When ordered ZnS0.6Se0.2Te0.2 (R3m) (ε_biax = +3% in the (10-10) plane) is calculated with HSE06 hybrid DFT, the calculated Eg is 0.7 eV.

We ran PBEsol+D3(BJ) on MgIn4As4Se (R3m) and found that its cell volume per atom is 27 Å3/atom.